DFT results

| formula | system | theory | remark | CTL (0/-1) relative to the o-Hf0.5Zr0.5O2 VBM [eV] |
|---|---|---|---|---|
| interstitial H near the interface of orthorhombic Hf0.5Zr0.5O2(100) on amorphous SiO2 | 0.9 Å into the amorphous SiO2 from interface 1, bonded to 1 O at charge +1, bonded to 1 Si at charge -1 | r2SCAN | one site in one model; a metastable level in HSE06; the H stays a proton, with its electrons on the stack's own atoms; the same calculation in HSE06 missed its lab check | 1.66 |